First-principles data

An O atom (bonded to 3 Ga at 1.80 to 2.03 Å) in amorphous oxide with a metal composition of In:Ga:Zn = 1:4:1 (quenched structure 6, no defects) was studied in HSE06 on r²SCAN geometries (remark: such values missed their lab check; a learned potential made the glass), where its quadrupole coupling C_Q of ¹⁷O equals 5.08 MHz.

An O atom (bonded to 2 In and 1 Zn at 2.07 to 2.15 Å) in amorphous In-Ga-Zn oxide (In:Ga:Zn = 5:1:3) (defect-free, quenched sample 5) was studied in HSE06 on r²SCAN geometries (remark: such values missed their lab check; a learned potential made the glass), where its quadrupole coupling C_Q of ¹⁷O equals 3.68 MHz.

Within DFT-r2SCAN, an O atom (bonded to 2 Ga and 1 Zn; to 3 Ga and 1 Zn without the defect; 2.90 Å from the defect) at an O vacancy (charge +2; the missing O was bonded to 3 Ga; nearest metals Ga at 2.7 Å, Ga at 2.7 Å, Ga at 3.3 Å, Zn at 3.3 Å and Ga at 3.3 Å) in amorphous Ga-Zn mixed oxide with a molar Ga-to-Zn ratio of 2:1 (remark: such values missed their lab check; a learned potential made the glass) is found to have a quadrupole coupling C_Q of ¹⁷O of -4.23 MHz and a field-gradient asymmetry η of 0.60.

An O atom (bonded to 2 In and 2 Zn; 2.83 Å from the defect) at interstitial H (charge -1; as H on metal; nearest metals Zn at 1.7 Å, Zn at 1.8 Å, Zn at 2.9 Å, Zn at 2.9 Å and In at 3.1 Å) in amorphous In-Ga-Zn oxide (In:Ga:Zn = 5:1:6) was studied in DFT-r2SCAN (remark: such values missed their lab check; a learned potential made the glass; usually not the lowest form at this charge), where its quadrupole coupling C_Q of ¹⁷O equals -3.71 MHz and its field-gradient asymmetry η equals 0.41.

An O atom (bonded to 1 In and 2 Ga at 1.86 to 2.32 Å) in amorphous In-Ga mixed oxide with a molar In-to-Ga ratio of 1:2 (quenched structure 6, no defects) was studied in HSE06 on r²SCAN geometries (remark: such values missed their lab check; a learned potential made the glass), where its quadrupole coupling C_Q of ¹⁷O equals -4.81 MHz.

Within HSE06 on r²SCAN geometries, an O atom (bonded to 2 Ga and 1 Zn; 2.89 Å from the defect) at an O vacancy (charge +2; the missing O was bonded to 1 In and 1 Ga; nearest metals In at 2.3 Å, Zn at 2.9 Å, Ga at 3.1 Å, In at 3.2 Å and In at 3.3 Å) in non-crystalline InGaZnO4 formed by cooling at 3 kelvin per picosecond (remark: such values missed their lab check; a learned potential made the glass; includes a lasting rearrangement of the glass) is found to have a quadrupole coupling C_Q of ¹⁷O of 5.37 MHz.

An O atom (bonded to 3 Ga at 1.86 to 1.92 Å) (the higher in coupling of 2 such) in amorphous Ga-Zn mixed oxide with a molar Ga-to-Zn ratio of 5:1 (quenched structure 3, no defects) was studied in DFT-r2SCAN (remark: such values missed their lab check; a learned potential made the glass), where its quadrupole coupling C_Q of ¹⁷O equals 5.26 MHz and its field-gradient asymmetry η equals 0.67.

Within DFT-r2SCAN, an O atom (bonded to 1 In and 3 Zn; 2.96 Å from the defect) at an O vacancy (charge 0; the missing O was bonded to 4 In; nearest metals In at 1.4 Å, In at 2.0 Å, In at 2.4 Å, In at 2.5 Å and Zn at 3.3 Å) in amorphous In-Zn mixed oxide with a molar In-to-Zn ratio of 1:1 (remark: such values missed their lab check; a learned potential made the glass) is found to have a quadrupole coupling C_Q of ¹⁷O of -1.96 MHz and a field-gradient asymmetry η of 0.78.

An O atom (bonded to 2 In and 1 Ga at 1.84 to 2.19 Å) in amorphous oxide with a metal composition of In:Ga:Zn = 3:1:1 (quenched structure 8, no defects) was studied in HSE06 on r²SCAN geometries (remark: such values missed their lab check; a learned potential made the glass), where its quadrupole coupling C_Q of ¹⁷O equals 4.91 MHz.

Within HSE06 on r²SCAN geometries, an O atom (bonded to 2 Ga and 1 Zn; 2.97 Å from the defect) at an O vacancy (charge 0; the missing O was bonded to 2 Ga and 2 Zn; nearest metals Ga at 1.5 Å, Zn at 1.5 Å, Ga at 1.9 Å, Zn at 2.9 Å and Ga at 3.5 Å) in amorphous Ga-Zn mixed oxide with a molar Ga-to-Zn ratio of 1:2 (remark: such values missed their lab check; a learned potential made the glass) is found to have a quadrupole coupling C_Q of ¹⁷O of 4.70 MHz.

Within HSE06 on r²SCAN geometries, an O atom (bonded to 1 In and 2 Ga at 1.83 to 2.10 Å) in amorphous In-Ga-Zn oxide (In:Ga:Zn = 2:3:1) (defect-free, quenched sample 3) (remark: such values missed their lab check; a learned potential made the glass) is found to have a quadrupole coupling C_Q of ¹⁷O of 5.03 MHz.

An O atom (bonded to 2 In and 1 Zn; 3.28 Å from the defect) at two interstitial H from a split H2 (charge 0; as one H on metal and a hydroxyl; the metals nearest to either H are Zn at 1.7 Å, Zn at 1.7 Å, Zn at 2.3 Å, Zn at 2.4 Å and Zn at 2.6 Å) in amorphous In-Zn mixed oxide with a molar In-to-Zn ratio of 1:5 was studied in DFT-r2SCAN (remark: such values missed their lab check; a learned potential made the glass), where its quadrupole coupling C_Q of ¹⁷O equals 4.70 MHz and its field-gradient asymmetry η equals 0.36.

An O atom (bonded to 3 Ga; 2.72 Å from the defect) at an O vacancy holding two H (charge 0; as two H on metals; the missing O was bonded to 2 Ga and 1 Zn; nearest metals Ga at 1.7 Å, Zn at 2.6 Å, Ga at 2.6 Å, Ga at 3.1 Å and Ga at 3.1 Å) in amorphous oxide with a metal composition of In:Ga:Zn = 1:2:1 was studied in LAK on r²SCAN geometries (remark: such values missed their lab check; a learned potential made the glass; includes a lasting rearrangement of the glass), where its quadrupole coupling C_Q of ¹⁷O equals 5.40 MHz.

An O atom (bonded to 3 In and 1 Ga; 3.08 Å from the defect) at an O vacancy (charge 0; the missing O was bonded to 3 In; nearest metals In at 1.7 Å, In at 2.1 Å, In at 2.5 Å, In at 3.1 Å and In at 3.1 Å) in amorphous In-Ga-Zn oxide (In:Ga:Zn = 4:1:1) was studied in DFT-r2SCAN (remark: such values missed their lab check; a learned potential made the glass; it may ionize in a larger cell), where its quadrupole coupling C_Q of ¹⁷O equals -1.94 MHz and its field-gradient asymmetry η equals 0.65.

Within LAK on r²SCAN geometries, an O atom (bonded to 2 In and 1 Ga; 3.84 Å from the defect) at an O vacancy (charge +2; the missing O was bonded to 2 In and 1 Ga; nearest metals Ga at 2.3 Å, In at 2.5 Å, In at 2.6 Å, Zn at 2.9 Å and In at 3.1 Å) in amorphous oxide with a metal composition of In:Ga:Zn = 3:2:1 (remark: such values missed their lab check; a learned potential made the glass) is found to have a quadrupole coupling C_Q of ¹⁷O of 4.46 MHz.

An O atom (bonded to 2 In and 1 Ga at 1.82 to 2.13 Å) in amorphous In-Ga mixed oxide with a molar In-to-Ga ratio of 1:1 (quenched structure 5, no defects) was studied in DFT-r2SCAN (remark: such values missed their lab check; a learned potential made the glass), where its quadrupole coupling C_Q of ¹⁷O equals 4.95 MHz and its field-gradient asymmetry η equals 0.73.

An O atom (bonded to 3 Ga; 3.25 Å from the defect) at an O vacancy (charge +2; the missing O was bonded to 3 Ga; nearest metals Ga at 1.6 Å, Ga at 2.5 Å, Ga at 2.7 Å, Ga at 3.2 Å and Ga at 3.3 Å) in amorphous Ga2O3 was studied in LAK on r²SCAN geometries (remark: such values missed their lab check; a learned potential made the glass), where its quadrupole coupling C_Q of ¹⁷O equals 4.97 MHz.

Within LAK on r²SCAN geometries, an O atom (bonded to 3 In and 1 Zn; 3.03 Å from the defect) at interstitial H (charge +1; as a hydroxyl; nearest metals Zn at 2.4 Å, Zn at 2.6 Å, In at 2.7 Å, In at 2.9 Å and In at 2.9 Å) in amorphous In-Zn oxide (In:Zn = 2:1) (remark: such values missed their lab check; a learned potential made the glass) is found to have a quadrupole coupling C_Q of ¹⁷O of 2.46 MHz.

An O atom (bonded to 1 Ga and 3 Zn; 3.22 Å from the defect) at an O vacancy (charge 0; the missing O was bonded to 1 Ga and 2 Zn; nearest metals Ga at 1.5 Å, Zn at 1.6 Å, Zn at 1.7 Å, Zn at 3.5 Å and Zn at 3.6 Å) in amorphous Ga-Zn mixed oxide with a molar Ga-to-Zn ratio of 1:1 was studied in DFT-r2SCAN (remark: such values missed their lab check; a learned potential made the glass), where its quadrupole coupling C_Q of ¹⁷O equals 3.62 MHz and its field-gradient asymmetry η equals 0.67.

An O atom (bonded to 3 In and 1 Zn; 3.87 Å from the defect) at an O vacancy holding one H (charge +1; as H on metal; the missing O was bonded to 1 In and 2 Zn; nearest metals Zn at 1.9 Å, Zn at 2.0 Å, In at 2.1 Å, In at 3.3 Å and Ga at 3.4 Å) in amorphous In-Ga-Zn oxide (In:Ga:Zn = 3:1:2) was studied in DFT-r2SCAN (remark: such values missed their lab check; a learned potential made the glass), where its quadrupole coupling C_Q of ¹⁷O equals -2.81 MHz and its field-gradient asymmetry η equals 0.59.

An O atom (bonded to 3 Ga; 3.40 Å from the defect) at an O vacancy (charge 0; the missing O was bonded to 3 Ga; nearest metals Ga at 1.4 Å, Ga at 1.7 Å, Ga at 2.1 Å, Ga at 3.1 Å and Ga at 3.6 Å) in amorphous In-Ga mixed oxide with a molar In-to-Ga ratio of 1:5 was studied in HSE06 on r²SCAN geometries (remark: such values missed their lab check; a learned potential made the glass), where its quadrupole coupling C_Q of ¹⁷O equals 5.70 MHz.

An O atom (neighbours Ga at 1.86 Å (which has 4 O), Ga at 2.04 Å (5 O), Zn at 2.14 Å (5 O), In at 2.41 Å (6 O); 2.33 Å from the defect) at an O vacancy (charge +2; the missing O was bonded to 2 Ga and 1 Zn; nearest metals Ga at 2.0 Å, Zn at 2.2 Å, Ga at 2.2 Å, Ga at 2.9 Å and Ga at 2.9 Å) in amorphous oxide with a metal composition of In:Ga:Zn = 1:3:2 was studied in HSE06 on r²SCAN geometries (remark: such values missed their lab check; a learned potential made the glass), where its quadrupole coupling C_Q of ¹⁷O equals -2.52 MHz and its field-gradient asymmetry η equals 0.48.

An O atom (bonded to 1 In and 3 Zn; 3.52 Å from the defect) at an O vacancy with one H 4.1 Å away (charge -1; as H on metal; the missing O was bonded to 1 In and 3 Zn; the metals nearest to the vacant site are In at 1.4 Å, Zn at 1.8 Å, Zn at 2.1 Å, Zn at 2.7 Å and Zn at 3.3 Å) in amorphous In-Zn oxide (In:Zn = 1:3) was studied in DFT-r2SCAN (remark: such values missed their lab check; a learned potential made the glass; it may ionize in a larger cell; metals trap two of the electrons, and in HSE06 such forms are almost never as stable as charge +1; the sign means little, as η is near 1), where its quadrupole coupling C_Q of ¹⁷O equals -2.29 MHz and its field-gradient asymmetry η equals 0.96.

Within HSE06 on r²SCAN geometries, an O atom (bonded to 1 In and 2 Ga at 1.86 to 2.17 Å) in amorphous In-Ga oxide (In:Ga = 2:1) (defect-free, quenched sample 8) (remark: such values missed their lab check; a learned potential made the glass; the sign means little, as η is near 1) is found to have a quadrupole coupling C_Q of ¹⁷O of -5.04 MHz.

An O atom (bonded to 3 In; 3.32 Å from the defect) at an O vacancy (charge +2; the missing O was bonded to 3 In; nearest metals In at 2.3 Å, In at 2.4 Å, In at 3.3 Å, In at 3.4 Å and In at 4.0 Å) in glassy In2O3 was studied in HSE06 on r²SCAN geometries (remark: such values missed their lab check; a learned potential made the glass; includes a lasting rearrangement of the glass), where its quadrupole coupling C_Q of ¹⁷O equals 5.80 MHz.

Within DFT-r2SCAN, an O atom (bonded to 3 In; 3.07 Å from the defect) at an O vacancy holding one H (charge -1; as H on metal; the missing O was bonded to 4 In; nearest metals In at 2.0 Å, In at 2.2 Å, In at 2.3 Å, In at 2.4 Å and Zn at 3.3 Å) in amorphous In-Zn mixed oxide with a molar In-to-Zn ratio of 5:1 (remark: such values missed their lab check; a learned potential made the glass; it may ionize in a larger cell; metals trap two of the electrons, and in HSE06 such forms are almost never as stable as charge +1) is found to have a quadrupole coupling C_Q of ¹⁷O of 4.70 MHz and a field-gradient asymmetry η of 0.65.

An O atom (bonded to 1 In, 1 Ga and 2 Zn; 3.56 Å from the defect) at interstitial H (charge -1; as a hydroxyl; nearest metals In at 2.7 Å, Zn at 2.7 Å, Zn at 2.7 Å, Ga at 2.9 Å and Zn at 3.0 Å) in amorphous In-Ga-Zn oxide (In:Ga:Zn = 2:1:2) was studied in LAK on r²SCAN geometries (remark: such values missed their lab check; a learned potential made the glass; metals trap two of the electrons, and in HSE06 such forms are almost never as stable as charge +1; includes a lasting rearrangement of the glass; the sign means little, as η is near 1), where its quadrupole coupling C_Q of ¹⁷O equals -2.90 MHz.

An O atom (bonded to 3 In and 1 Zn; 2.28 Å from the defect) at an O vacancy (charge +2; the missing O was bonded to 2 In and 2 Zn; nearest metals Zn at 1.8 Å, In at 2.6 Å, Zn at 2.6 Å, In at 2.7 Å and In at 3.4 Å) in amorphous In-Ga-Zn oxide (In:Ga:Zn = 2:1:3) was studied in LAK on r²SCAN geometries (remark: such values missed their lab check; a learned potential made the glass; includes a lasting rearrangement of the glass), where its quadrupole coupling C_Q of ¹⁷O equals 1.99 MHz.

Within HSE06 on r²SCAN geometries, an O atom (bonded to 4 In; 3.13 Å from the defect) at an O vacancy holding one H (charge -1; as H on metal; the missing O was bonded to 1 In, 1 Ga and 1 Zn; nearest metals Zn at 1.5 Å, Ga at 1.8 Å, In at 2.0 Å, Ga at 2.7 Å and Zn at 3.5 Å) in amorphous oxide with a metal composition of In:Ga:Zn = 2:1:1 (remark: such values missed their lab check; a learned potential made the glass; the structure isn't a minimum in HSE06; it may ionize in a larger cell; metals trap two of the electrons, and in HSE06 such forms are almost never as stable as charge +1) is found to have a quadrupole coupling C_Q of ¹⁷O of 2.68 MHz.

Within HSE06 on r²SCAN geometries, an O atom (bonded to 3 In and 1 Ga at 1.92 to 2.23 Å) in amorphous In-Ga mixed oxide with a molar In-to-Ga ratio of 3:1 (quenched structure 6, no defects) (remark: such values missed their lab check; a learned potential made the glass; the sign means little, as η is near 1) is found to have a quadrupole coupling C_Q of ¹⁷O of 1.64 MHz.

Within HSE06 on r²SCAN geometries, an O atom (bonded to 5 Zn; 2.80 Å from the defect) at an O vacancy with one H 2.9 Å away (charge -1; as H on metal; the missing O was bonded to 4 Zn; the metals nearest to the vacant site are Zn at 1.5 Å, Zn at 1.6 Å, Zn at 1.8 Å, Zn at 2.3 Å and Zn at 3.2 Å) in amorphous In-Zn oxide (In:Zn = 1:2) (remark: such values missed their lab check; a learned potential made the glass; it may ionize in a larger cell; metals trap two of the electrons, and in HSE06 such forms are almost never as stable as charge +1) is found to have a quadrupole coupling C_Q of ¹⁷O of -1.86 MHz.

An O atom (bonded to 4 Zn; 3.73 Å from the defect) at an O vacancy holding one H (charge +1; as H on metal; the missing O was bonded to 2 Ga and 1 Zn; nearest metals Ga at 1.9 Å, Ga at 2.0 Å, Zn at 2.6 Å, Zn at 3.0 Å and Zn at 3.4 Å) in amorphous Ga-Zn mixed oxide with a molar Ga-to-Zn ratio of 1:5 was studied in DFT-r2SCAN (remark: such values missed their lab check; a learned potential made the glass; the sign means little, as η is near 1), where its quadrupole coupling C_Q of ¹⁷O equals 2.60 MHz and its field-gradient asymmetry η equals 0.93.